Ga₃Al₂P₂Sb₃ [No. 160] | DFT-r2SCAN | formation energy -0.3 eV per atom
GdBiO₄ [No. 14] | DFT-PBEsol | formation energy -2.1 eV per atom
ZnIn2Se2S2 [Cmm2] | BLYP (remark: doubtful: it includes the strain energy of another functional's geometry) | formation energy -0.6 eV per atom
Ru8Si9Ge3 [C2] | DFT-PBEsol (remark: doubtful: the cells may differ in a second way, such as a distortion that only some of them made, so their differences needn't come from the stated change) | formation energy -0.6 eV per atom
LaYFe₂CSi₂ [No. 8] | DFT-PBEsol | formation energy -0.7 eV per atom
PdPtAuZn [I4/mmm] | DFT-HSE06 (remark: doubtful: it includes the strain energy of another functional's geometry) | formation energy -0.4 eV per atom
V₁₁Fe [No. 71] | DFT-HSE06 (remark: doubtful: it includes the strain energy of another functional's geometry) | formation energy 0.0 eV per atom
V₅Al [No. 65] | vdW-DF2 | formation energy -0.1 eV per atom
Ta2VW3 [P4/mmm] | mBEEF (remark: doubtful: it includes the strain energy of another functional's geometry) | formation energy -0.1 eV per atom
CaScAu₄ [No. 123] | DFT-PBEsol | formation energy -0.7 eV per atom
W₂Mo₃S₄Se₆ [No. 8] | PET-OMat-S+D3(BJ) (machine-learned potential) | formation energy -0.8 eV per atom
La₃BiO₃ [No. 12] | BEEF-vdW (remark: doubtful: it includes the strain energy of another functional's geometry) | formation energy -2.8 eV per atom
MgSnF6 [R-3] | OFR2 (remark: doubtful: it includes the strain energy of another functional's geometry) | formation energy -2.9 eV per atom
La₃YZn₃Ga [No. 160] | rVV10 (remark: doubtful: it includes the strain energy of another functional's geometry) | formation energy -0.4 eV per atom
Ta5NbC3Se6 [Cm] | r²SCAN-L (remark: doubtful: it includes the strain energy of another functional's geometry) | formation energy -0.9 eV per atom
CsCaInBr6 [P312] | DFT-r2SCAN | formation energy -1.8 eV per atom
Fe5Rh [C2/m] | DFT-r2SCAN | formation energy -0.1 eV per atom
Ta₅Ru [No. 123] | MS-PBEl (remark: doubtful: it includes the strain energy of another functional's geometry) | formation energy -0.2 eV per atom
Co₂NiCu [No. 160] | DFT-PBEsol | formation energy 0.0 eV per atom
ZrAuNi4 [F-43m] | DFT-r2SCAN | formation energy -0.4 eV per atom
CaLa₂Ag₅Au [No. 38] | DFT-PBEsol | formation energy -0.3 eV per atom
Nb2RuSi2 [P4/mbm] | DFT-r2SCAN | formation energy -0.7 eV per atom
TiPd2In [P63/mmc] | DFT (LDA) (remark: doubtful: it includes the strain energy of another functional's geometry) | formation energy -0.5 eV per atom
Si₆CSn₃Ge₂ [No. 5] | DFT (LDA) (remark: doubtful: it includes the strain energy of another functional's geometry) | formation energy 0.3 eV per atom
TiRhAs [F-43m] | DFT (LDA) (remark: doubtful: it includes the strain energy of another functional's geometry) | formation energy -0.9 eV per atom
HfPtSi₂ [No. 31] | DFT-r2SCAN | formation energy -0.6 eV per atom
GaMoO₄F [No. 129] | DFT (LDA) (remark: doubtful: it includes the strain energy of another functional's geometry) | formation energy -2.3 eV per atom
TaNb₆Ru₇ [No. 12] | DFT-r2SCAN | formation energy -0.4 eV per atom
V5RhPt4 [P4/mmm] | optB88-vdW (remark: doubtful: it includes the strain energy of another functional's geometry) | formation energy -0.5 eV per atom
BiSbSeTe₂ [No. 166] | MS0 (remark: doubtful: it includes the strain energy of another functional's geometry) | formation energy -0.2 eV per atom
Cs₂N₃Br [No. 127] | DFT-PBEsol | formation energy -0.8 eV per atom
Al₂SbAs [No. 65] | DFT (LDA) (remark: doubtful: it includes the strain energy of another functional's geometry) | formation energy -0.2 eV per atom